Computed values

* gallium nitride, Be-Fe pair (Be_{Ga}–Fe_{Ga}), charge 0, spin 3, about C1 symmetry, nucleus: Ga with 4 N at 1.93 to 1.95 Å, 3.16 Å from the atom with the most spin: r2SCAN on HSE06 geometries (remark: a state with opposed spins is lower; not HSE06's ground state) ⁶⁹Ga quadrupolar coupling constant CQ 12.5 MHz, Voronoi spin population of the atom 0.004 electrons